Computed values

When a Zn atom (bonded to 4 O; 3.96 Å from the defect) at an O vacancy with one H 4.0 Å away (charge -1; as H on metal; the missing O was bonded to 2 In and 2 Zn; the metals nearest to the vacant site are In at 1.3 Å, In at 1.7 Å, In at 2.8 Å, Zn at 3.8 Å and Ga at 3.8 Å) in amorphous phase of In-Ga-Zn-O with 3:1:2 cation stoichiometry is calculated with r²SCAN (remark: not checked against measurements; a learned potential made the glass; metals trap two of the electrons, and in HSE06 such forms are almost never as stable as charge +1; without the cell's charged background, about 0.2 eV higher per unit of positive charge; with the core hole its sign may differ), the initial-state Zn 1s binding-energy shift (relative to its element's mean in the defect-free film) is 0.15 eV and the initial-state Zn 1s binding-energy shift (relative to the same atom without the defect) is -0.53 eV.
We ran r²SCAN on a Zn atom (bonded to 4 O; 3.24 Å from the defect) at interstitial H (charge -1; as a hydroxyl; nearest metals In at 2.4 Å, In at 2.7 Å, In at 2.8 Å, In at 2.8 Å and Zn at 3.2 Å) in a-InZnO (In:Zn = 5:1) (remark: not checked against measurements; a learned potential made the glass; it may ionize in a larger cell; metals trap two of the electrons, and in HSE06 such forms are almost never as stable as charge +1; includes a lasting rearrangement of the glass; without the cell's charged background, about 0.2 eV higher per unit of positive charge; with the core hole its sign may differ) and found that its initial-state Zn 1s binding-energy shift (relative to its element's mean in the defect-free film) is 0.07 eV and its initial-state Zn 1s binding-energy shift (relative to the same atom without the defect) is 0.01 eV.